First-principles data

Calculations on a neutral Ge vacancy defect (Vac_Ge) (site 2 of 4) in ordered Sn0.5Ge3.5C (I-4m2) (supercell size: 50 atoms) with GFN1-xTB (tight binding) yield an electronic density of states near the Fermi level (within about 0.4 eV) of 0.266 states/eV per atom.

With DFT (PBEsol), we obtain for Y4Ni2InSn4 (P-1) an electronic density of states near the Fermi level (within about 0.4 eV) of 0.494 states/eV per atom.

With PET-MAD-S 1.6 (machine-learned potential), we obtain for NaAgZn2In2S6 (Pm) a Debye temperature derived from elastic moduli of 234.6 K.

With MACE-MPA-0 (machine-learned potential), we obtain for an Ag substitutional on Zn (Ag_Zn) in beta-NaFeO2-type zinc germanium dinitride (on 1 of 8 sublattice sites) a substitution energy E_sub of 2.62 eV.

With hybrid DFT (HSE06), we obtain for a Br substitutional on I (Br_I) (2-fold site) in KYIn2I6 (R3) (on 1 of 18 sublattice sites) an a-axis length of 8.604 Å, a c-axis lattice parameter of 22.27 Å, a mean nearest-neighbor distance dNN of the dopant site of 2.752 Å and a ΔV/V (per-atom volumes) of -0.917 %.

With r2SCAN+rVV10, we obtain for 1T-SiTe2 (P-3m1) an a-axis length of 3.787 Å and a c-axis lattice parameter of 6.778 Å.

With DFT (r2SCAN), we obtain for W3Ni2N (P4_132) an enthalpy of formation of -0.19 eV atom⁻¹.

Calculations on the germanium ditelluride(001) surface (C2/c) (14.4 Å slab) with HSE12s yield a calculated band gap of 1.05 eV. In the lab, GeTe2 (phase not stated) shows an optical gap of 0.81 eV (film, annealed at 120 °C, partly crystallised, Tauc plot).

Calculations on a neutral Hg vacancy defect (Vac_Hg) (site 4 of 7) in ordered Hg0.875Zn0.125Se0.375Te0.625 (Cm) (relative to the pure elements, supercell of 48 atoms) with PET-MAD-S 1.6 (machine-learned potential) yield a ΔEf of 1.50 eV.

With DFT (PBEsol), we obtain for TiAg2Cu3Al4 (Cm) a V/N of 15.0 A^3/atom.

Calculations on a B substitutional on C (B_C) (site 2 of 3) in Mo4C3Si (Pmm2) (8.33% B-doped) with DFT (PBEsol) yield an electronic density of states near the Fermi level (within about 0.4 eV) of 0.403 states/eV per atom.

Calculations on Mn2CoO6 (C2/m) with PBEsol+DMFT (remark: not the ground state) yield a calculated band gap of 0.42 eV.

Calculations on CaH2PbO2Br2 (Cm) with OFR2 yield a calculated largest gap near EF of 3.344 eV and a calculated HOMO-LUMO gap of 3.344 eV.

With DFT (r2SCAN), we obtain for a neutral Pd vacancy defect (Vac_Pd) in Pd2Au5Ag (Pbam) (relative to the pure elements, supercell of 32 atoms) a ΔEf of 0.90 eV.

With DFT (r2SCAN), we obtain for the SrCuAs(11-20) surface (P6_3/mmc) (6.3 Å slab) an electron affinity of 3.36 eV.

Calculations on the Ag2GaS3(010) surface (Cc) (12.0 Å slab) with HISS (remark: doubtful: it includes the strain energy of another functional's geometry) yield a γ_surf of 0.48 J/m2.

With hybrid DFT (HSE06), we obtain for the (100) surface of HgSe (Pmn21) (7.9 Å film) (remark: doubtful: a label or description may not fit the structure that was computed) a calculated minimum direct band gap of 1.139 eV. In experiments on bulk HgSe (F-43m), the band gap is 0.0 eV (zero-gap material).

With rVV10, we obtain for TlGeF2Br (P2_1/m) a calculated minimum direct band gap of 2.698 eV.

With rVV10, we obtain for ZrSnSe4 (P-1) (remark: doubtful: it relaxed to a cell whose proportions differ from the given one's by over 8%) a V/N of 27.2 A^3/atom.

Calculations on the VPd2Cu(110) surface (P4/mmm) (7.7 Å slab) with hybrid DFT (HSE06) (remark: doubtful: it includes the strain energy of another functional's geometry) yield a γ_surf of 1.63 J/m2.

Calculations on a Br substitutional on Se (Br_Se) (site 2 of 2) in ordered ZnS0.25Se0.25Te0.5 (R3m) (on 1 of 6 sublattice sites) with DFT (PBEsol) yield a calculated HOMO-LUMO gap of 0.000 eV.

Calculations on a neutral Ge vacancy in SrMgZn2Ge2 (P-3m1) (24-atom cell, from the pure elements) with DFT (r2SCAN) yield a ΔEf of 1.76 eV.

With vdW-DF, we obtain for K2NiF4-type Sr2VO4 a net magnetization of 0.12 μB/atom.

With DFT (r2SCAN), we obtain for Al3GaN3P (Pm) a reciprocal of the direction-averaged inverse hole effective mass of 0.405 m_0 and an alloy formation enthalpy from the Pm parent compounds Al4N3P and Ga4N3P of 2.249 meV per atom.

Calculations on O substituting for C in Mo3Al2C (P4132) (1 in 4) with DFT (LDA) (remark: doubtful: it includes the strain energy of another functional's geometry) yield a substitution energy E_sub of -2.14 eV.

Calculations on BiSF (Pnma) with SCAN+rVV10 yield a calculated largest gap near EF of 2.128 eV and a calculated HOMO-LUMO gap of 2.128 eV.

With optPBE-vdW, we obtain for the SrAgIn2(11-20) surface (R-3m) (4.7 Å slab) a calculated band gap of 0.00 eV.

With r2SCAN+D4, we obtain for SrMgCu2Zn2 (P-3m1) an electronic density of states near the Fermi level (within about 0.2 eV) of 0.428 states/eV per atom.

Calculations on the (11-20) surface of SrFeO6I (P312) (7.8 Å film) with BLYP (remark: not the ground state) yield a largest local spin magnetic moment μ_spin of 2.918 Bohr magnetons.

Calculations on an In substitutional on Al (In_Al) in manganese aluminum (Pm-3m) (on 1 of 16 sublattice sites) with HSE12s yield an electronic density of states near the Fermi level (within about 0.4 eV) of 0.290 states/eV per atom, a DOS spin polarization near EF of -45.79 %, a total spin magnetic moment of the cell of 56.76 Bohr magnetons and a largest local spin magnetic moment μ_spin of 3.780 Bohr magnetons.

Calculations on the (100) surface of CdZn3O4 (I-42m) (11.7 Å film) with DFT (r2SCAN) yield an ionization potential of 6.54 eV.

Calculations on a neutral Sn interstitial in Pd3NiSn6 (P21/c) (40-atom cell, from the pure elements) with optB88-vdW (remark: doubtful: it includes the strain energy of another functional's geometry) yield a ΔEf of 2.08 eV.